Formula	Symmetry	Functional	Rigidity modulus [GPa]	Tensile modulus [GPa]
IrCu$_{3}$	Pnma	r2SCAN meta-GGA	70	187